Calculated properties

When a two-dimensional structure of Ni2TeSe3 is calculated with HSE03, the D(E) averaged from about 0.4 eV below to about 0.4 eV above E_F is 0.309 states/eV per atom.
We ran r2SCAN+D3(BJ) on a P-on-S substitution in AgBiSBr2 (No. 63) (1-in-6 replacement) and found that its theoretical maximum bandgap in the neighbourhood of the Fermi energy is 0.598 eV and its theoretical HOMO-LUMO gap is 0.000 eV.